Computed values

Compound & Symmetry & Case & Theory & Remark & Surface formation energy [J/m^2] \\
\hline
MgBeZnTe3 & P3m1 & (11-20) surface, 8.5 Å film & HISS+SOC & doubtful: it includes the strain energy of another functional's geometry & 0.3 \\
SrRh$_{2}$SiAs & I4mm, tetragonal & (100) facet, 6.2 Å film & PBEsol & - & 1.4 \\
Ca$_{2}$MgPd$_{2}$ & Immm, orthorhombic & (010) facet, 11.7 Å film & HSE06 & doubtful: it includes the strain energy of another functional's geometry & 0.9 \\
YTi$_{2}$Al$_{4}$ & I4/mmm, tetragonal & (100) facet, 6.8 Å film & BLYP & doubtful: it includes the strain energy of another functional's geometry & 1.1 \\
BaMg$_{3}$Ga$_{2}$ & C2/m, monoclinic & (110) facet, 8.8 Å film & r²SCAN+SOC & doubtful: it includes the strain energy of another functional's geometry & 0.9 \\
Zr2AgAl2 & P4/mbm & (100) surface, 6.6 Å film & HSE06 & doubtful: it includes the strain energy of another functional's geometry & 1.9 \\
L12 TaRh$_{3}$ & - & (111) facet, 8.9 Å film & PET-OMAD-S (machine-learned potential) & - & 2.3 \\
Mg$_{3}$BN$_{3}$ & P4/mmm, tetragonal & (110) facet, 10.9 Å film & r2SCAN & - & 0.8 \\
Co5Pd3 & R3m & (11-20) surface, 3.9 Å film & PBEsol & - & 2.3 \\
K$_{3}$H$_{2}$F & Immm, orthorhombic & (100) facet, 3.9 Å film & HSE06 & - & 0.2 \\
Ag$_{5}$In$_{2}$Sn$_{2}$ & P$\bar{1}$, triclinic & (001) facet, 11.2 Å film & r2SCAN & doubtful: it includes the strain energy of another functional's geometry & 0.7 \\
SnSi$_{3}$C & Imm2, orthorhombic & (010) facet, 3.8 Å film & HSE06 & doubtful: it includes the strain energy of another functional's geometry & 1.1 \\
LiMnF$_{4}$ & P2$_{1}$/c, monoclinic & (110) facet, 8.5 Å film & WC & doubtful: it includes the strain energy of another functional's geometry & 0.6 \\
Zr$_{3}$Se$_{2}$ & I4/mmm, tetragonal & (100) facet, 7.3 Å film & PET-MAD-S 1.6 (machine-learned potential) & - & 1.6 \\
Na$_{2}$HOBr & P2$_{1}$/m, monoclinic & (010) facet, 7.4 Å film & HISS+SOC & doubtful: it includes the strain energy of another functional's geometry & 0.3 \\
CoCu$_{2}$Al$_{4}$ & Cm, monoclinic & (010) facet, 5.5 Å film & MACE-MPA-0 (machine-learned potential) & - & 1.5 \\
Ti$_{2}$Pd$_{5}$ & C2/c, monoclinic & (001) facet, 10.6 Å film & r2SCAN & - & 1.9 \\
RuRh$_{2}$Pt & I$\bar{4}$m2, tetragonal & (100) facet, 7.6 Å film & PET-OMAD-S (machine-learned potential) & - & 2.7 \\
BaPdAgZn & R3m, rhombohedral & (11$\bar{2}$0) facet, 11.2 Å film & optB86b-vdW & doubtful: it includes the strain energy of another functional's geometry & 0.9 \\
URh2Ge2 & P4/nmm & (100) surface, 4.1 Å film & rVV10 & not the ground state; doubtful: it includes the strain energy of another functional's geometry & 1.3 \\
SrGeF & R-3m & (11-20) surface, 4.1 Å film & MS0 & doubtful: it includes the strain energy of another functional's geometry & 0.6 \\
Ta$_{4}$Mo & R$\bar{3}$m, rhombohedral & (10$\bar{1}$1) facet, 11.5 Å film & r²SCAN+rVV10 & doubtful: it includes the strain energy of another functional's geometry & 3.3 \\
Zr2CoSi & Pmc21 & (010) surface, 5.3 Å film & optB88-vdW & doubtful: it includes the strain energy of another functional's geometry & 2.3 \\
InAlPAs & Cm, monoclinic & (010) facet, 6.1 Å film & HSE06 & - & 0.8 \\
Cd$_{4}$HgS$_{4}$Te & Imm2, orthorhombic & (100) facet, 4.2 Å film & vdW-DF-cx & doubtful: it includes the strain energy of another functional's geometry & 0.4 \\
CrIrNi & P2$_{1}$/m, monoclinic & (010) facet, 4.2 Å film & TM & doubtful: it includes the strain energy of another functional's geometry & 2.9 \\
Na$_{5}$Cl$_{4}$Br & C2/m, monoclinic & (110) facet, 11.4 Å film & r²SCAN+D4 & - & 0.5 \\
ZnSnSbBi & R3m & (11-20) surface, 6.8 Å film & LDA & doubtful: it includes the strain energy of another functional's geometry & 0.5 \\
Li$_{2}$AcBS$_{4}$ & I$\bar{4}$2m, tetragonal & (100) facet, 9.5 Å film & PBEsol & - & 0.7 \\
CoCrO4 & Cmcm & (110) surface, 13.4 Å film & PBEsol & doubtful & 1.5 \\
BeCdSe$_{2}$ & Pna2$_{1}$, orthorhombic & (010) facet, 11.9 Å film & r2SCAN & - & 0.4 \\
Sc4RhCu2Ga & R-3m & (10-10) surface, 6.6 Å film & r2SCAN & - & 1.6 \\